Calculated properties

Crystal, Space group, Case, Functional, Remark, Result, experiment
beta-Si3N4, P63/m, "(0001) surface, 5.9 Å film", PBE+D3, doubtful: it includes the strain energy of another functional's geometry, surface energy σ 2.83 J/m2, Si3N4 (phase not stated): mean surface energy 1.8 J/m² (clean powder surface)
HfS2, -, "neutral Hf vacancy in a sheet, 36-atom cell", HSE06 hybrid DFT, "doubtful: the step to a band edge, which was taken from another method's bands, may not hold here", computed widest band gap in the vicinity of the Fermi level 1.179 eV; computed energy of the lowest unoccupied state relative to the highest occupied state 0.000 eV, -
ScGaAl2O6, R3, "neutral O vacancy (site 2 of 2), 40-atom cell, from the pure elements", DFT (PBEsol), -, ΔEf 5.74 eV, -
cadmium telluride (CdTe), -, "slab cut parallel to the (110) plane, about 9 Å thick", DFT (PBE), -, electron affinity χ 3.83 eV, -
FeSi-type AuBe, -, "Ga atom occupying an Au lattice site, 1 in 16", MACE-MPA-0 (machine-learned potential), -, substitutional energy 0.54 eV, -
GaAl2P3, Imm2, "Ge substituting for Ga, under -2% of biaxial strain in the (100) plane ({110} on the underlying cubic axes), 1 in 5", PBEsol+D3, -, computed widest band gap in the vicinity of the Fermi level 1.028 eV; computed energy of the lowest unoccupied state relative to the highest occupied state 0.000 eV, -
ordered Hf0.25Zr0.75Si, Pm, -, r2SCAN meta-GGA, doubtful: it includes the strain energy of another functional's geometry, E_form -0.94 eV/atom, -
beta-AuSe, C2/m, "Cl substituting for Se, 1 in 18", PBE+D3, -, DOS near EF (about ±0.4 eV) 0.213 states/eV per atom, -
NbCoSn, I-4m2, "Ni substituting for Co, under -1.5% of biaxial strain in the (001) plane, 1 in 8", WC, doubtful: it includes the strain energy of another functional's geometry, substitutional energy 0.58 eV, -
CSi3, P3m1, "(11-20) slab, 5.0 Å film", DFT (PBEsol), -, average nearest-neighbor distance 1.974 angstrom; vertical distance between the film's topmost and bottommost nuclei 4.344 angstrom; minimum atomic pair distance r_min 1.800 angstrom, -
ordered AgBr0.5I0.5, R3m, "(11-20) slab, 8.9 Å film", RPBE+D3, -, electron affinity χ 3.89 eV, -
Heusler TiFe2Sn, Fm-3m, "(110) surface, 8.4 Å film", DFT (PBEsol), -, surface energy σ 2.24 J/m2, -
TiVSi4, Amm2, -, DFT (PBEsol), -, DOS near EF (about ±0.2 eV) 0.514 states/eV per atom, -
In2Al2N3As, Cm, "(010) surface, 7.0 Å film", DFT (PBEsol), -, "computed direct gap Eg,dir 0.932 eV", -
NiPdMn2, I4/mmm, -, PET-OMat-S (machine-learned potential), not the ground state; doubtful: the cell and its end members may not have kept one structure, formation energy referenced to the Pm-3m phases of NiMn and PdMn 50.59 meV per atom, -
Cs2PbSnI3Cl3, Pmmm, -, DFT (PBE), -, ρ 4.044 g/cc; average nearest-neighbor distance 3.169 angstrom; lattice parameter a 5.637 angstrom; b-axis lattice constant 6.155 angstrom; c-axis length 12.77 angstrom; mean nearest-neighbour (NN) distance of chlorine for a coordination number of 2 2.905 angstrom, -